Within OFR2, NiPtCuAl (#47) is found to have a theoretical VBM–CBM gap of 0.0 eV. Within SOGGA, YAu2Zn3 (#191) (in the unit cell of YNi2Zn3) is found to have a DOS near E_F (about ±0.2 eV) of 0.408 states/eV per atom. Within DFT (PBEsol), Ta2HfC3 (Immm) is found to have a polycrystalline longitudinal elastic wave velocity v_l of 6.577 km/s, an isotropic aggregate V_S of 3.974 km/s and a Debye temperature from elastic constants of 582.7 K. Within GW (G0W0 from r²SCAN), AgMgInSe3 (#8) is found to have a theoretical lowest direct band-gap energy E_dir of 1.313 eV. Within r²SCAN+rVV10, In2Ga4AsP3Bi2 (#5) is found to have an average volume per atom of 26 A^3/atom. ordered Cd0.5Zn0.5S (#8) was studied in r2SCAN meta-GGA, where its heat of formation equals -0.9 eV per atom. AlPS3Se (#1) was studied in MS-PBEl, where its theoretical lowest direct band-gap energy E_dir equals 2.773 eV. CaY3 (#123) was studied in WC, where its DOS near E_F (about ±0.2 eV) equals 1.632 states/eV per atom, its ⟨v_F⟩ equals 2.095 10⁵ m/s and its E − E(P-6m2) equals 20.64 meV atom⁻¹.